formula & space group & method & calculated band gap [eV] \\
\hline
intermetallic Nb₂FeCo₂ & Immm & r2SCAN & 0.0 \\